Relaxed structures from a DFT study of Hf on Ga's site next to a vacancy of O in Ga2O3 (C2/m)

They can include metastable forms and reference structures, such as a clean host or a free molecule. Learned potentials proposed many of the starting structures, and made any amorphous part.

A periodic cell (Ga67HfO101, charge +2, net moment 1 μB), relaxed in HSE06:
169
Lattice="-3.3507 -4.5598 -11.2842 -1.3888 -12.1593 5.641 -10.8679 6.0797 -5.6454" pbc="T T T"
Ga -13.519 1.522 -15.261
O -13.04 -4.566 -13.492
O -13.069 -1.511 -13.494
O -13.024 1.544 -13.494
Ga -10.164 -3.037 -12.951
Ga -10.168 0.002 -12.952
O -9.181 -4.561 -12.662
O -9.179 -1.514 -12.659
Ga -13.408 -6.077 -12.338
Ga -13.365 -3.044 -12.341
Ga -13.36 0.018 -12.337
O -11.505 -3.035 -11.651
O -11.506 -6.088 -11.646
O -5.389 -4.565 -11.646
O -11.5 0.011 -11.647
O -13.575 -7.602 -10.926
O -7.434 -6.084 -10.944
O -13.55 -4.574 -10.921
O -7.438 -3.045 -10.929
O -13.551 -1.516 -10.93
Ga -11.683 -10.659 -10.265
Ga -11.688 -7.599 -10.288
Ga -11.678 -4.543 -10.259
Ga -5.546 -6.079 -10.248
Ga -5.558 -3.054 -10.234
Ga -11.677 -1.518 -10.231
Ga -11.677 1.513 -10.221
O -3.638 -6.079 -9.908
O -9.781 -4.534 -9.934
O -9.769 -1.511 -9.916
O -9.768 1.518 -9.924
O -9.783 -7.602 -9.84
Ga -8.806 -9.151 -9.718
Ga -8.807 -6.052 -9.721
Ga -8.778 -3.024 -9.633
Ga -8.783 0.002 -9.617
O -12.016 -12.156 -9.084
O -12.005 -9.105 -9.102
O -5.907 -7.598 -9.071
O -12.007 -6.097 -9.097
O -5.912 -4.575 -9.076
O -12.021 -3.045 -9.079
O -5.91 -1.535 -9.078
O -12.022 0 -9.075
O -11.98 3.05 -9.083
O -8.335 -12.18 -7.856
O -8.412 -9.173 -7.904
O -8.417 -6.024 -7.904
O -8.338 -3.018 -7.852
O -8.321 0.014 -7.848
Ga -5.26 -7.595 -7.364
Ga -5.439 -13.674 -7.301
Ga -5.435 -10.639 -7.304
Ga -11.662 -9.134 -7.337
Ga -11.662 -6.068 -7.331
Ga -5.443 -4.558 -7.307
Ga -11.574 -3.042 -7.303
Ga -5.454 -1.524 -7.305
Ga -11.562 -0.002 -7.299
Ga -11.558 3.041 -7.297
O -4.453 -12.155 -7.009
O -10.591 -10.599 -7.019
O -4.404 -9.147 -7.007
O -4.4 -6.041 -7.014
O -10.6 -4.598 -7.014
O -4.462 -3.041 -7.011
O -10.58 -1.527 -7.012
O -10.575 1.52 -7.014
O -10.568 4.564 -7.04
Ga -8.659 -13.709 -6.697
Ga -8.683 -10.722 -6.678
Hf -8.518 -7.598 -6.683
Ga -8.693 -4.475 -6.677
Ga -2.56 -3.031 -6.687
Ga -8.673 -1.49 -6.69
Ga -8.667 1.527 -6.686
O -6.656 -7.593 -6.068
O -6.782 -13.674 -6.002
O -6.796 -10.603 -6.011
O -12.906 -9.094 -6.003
O -12.914 -6.097 -6.003
O -6.801 -4.593 -6.013
O -6.79 -1.527 -6.004
O -6.785 1.524 -6.001
O -8.831 -12.156 -5.281
O -8.833 -9.125 -5.255
O -8.838 -6.069 -5.255
O -2.678 -4.539 -5.28
O -8.839 -3.04 -5.279
O -2.706 -1.521 -5.278
O -8.834 0.005 -5.281
O -8.823 3.049 -5.288
Ga -6.94 -12.19 -4.587
Ga -13.082 -7.595 -4.594
Ga -6.944 -3.012 -4.596
Ga -6.952 0.011 -4.59
Ga -6.938 3.037 -4.594
Ga -6.885 -9.188 -4.523
O -11.11 -7.592 -4.45
Ga -6.886 -6.016 -4.529
O -5.039 -15.205 -4.265
O -5.033 -12.16 -4.271
O -5 -9.132 -4.272
O -5 -6.074 -4.278
O -11.166 -4.542 -4.279
O -5.037 -3.047 -4.273
O -11.166 -1.507 -4.266
O -5.041 -0.001 -4.276
O -11.159 1.53 -4.26
Ga -4.051 -13.685 -3.982
Ga -4.016 -10.658 -3.975
Ga -10.2 -9.122 -3.96
Ga -4.015 -7.603 -3.985
Ga -10.205 -6.059 -3.959
Ga -4.018 -4.548 -3.987
Ga -10.182 -3.023 -3.972
Ga -4.057 -1.52 -3.99
Ga -10.171 0.008 -3.977
Ga -10.156 3.044 -3.99
O -7.241 -7.6 -3.479
O -7.286 -10.671 -3.42
O -7.284 -4.53 -3.426
O -7.29 -1.514 -3.439
O -7.289 1.527 -3.434
O -3.583 -13.679 -2.207
O -3.565 -10.656 -2.2
O -9.716 -9.106 -2.211
O -3.576 -7.606 -2.21
O -9.718 -6.081 -2.208
O -3.569 -4.558 -2.214
O -9.713 -3.039 -2.204
O -3.574 -1.524 -2.222
O -3.572 1.508 -2.216
Ga -6.818 -7.6 -1.671
Ga -6.817 -4.547 -1.654
Ga -6.824 -1.514 -1.673
Ga -6.827 -10.648 -1.639
O -5.847 -12.17 -1.371
O -5.834 -9.124 -1.397
O -5.833 -6.075 -1.4
O -11.97 -4.555 -1.375
O -5.836 -3.031 -1.342
Ga -3.92 -9.124 -1.052
Ga -3.914 -6.086 -1.066
Ga -3.911 -3.039 -1.071
Ga -3.918 -0.007 -1.067
Ga -3.951 -12.166 -1.042
Ga -10.055 -7.596 -1.038
Ga -10.066 -4.554 -1.048
O -2.04 -9.125 -0.357
O -8.164 -7.599 -0.382
O -2.038 -6.076 -0.359
O -8.162 -4.558 -0.364
O -2.034 -3.037 -0.359
O -4.086 -4.557 0.339
O -4.088 -10.65 0.36
O -4.089 -7.599 0.352
O -10.215 -6.075 0.361
Ga -2.196 -4.561 1.037
Ga -2.213 -10.618 1.062
Ga -2.208 -7.589 1.052
O -6.429 -6.108 1.34
O -6.418 -9.131 1.357
Ga -5.427 -7.619 1.647
Ga -5.434 -10.649 1.655
O -2.507 -12.159 2.201
O -2.554 -9.106 2.211
O -2.56 -6.064 2.211
Ga -2.086 -12.156 3.987
